Simulation summary

r²SCAN+rVV10 gives BaTeO6S (P21, monoclinic) a formation enthalpy of -2.01 eV/atom.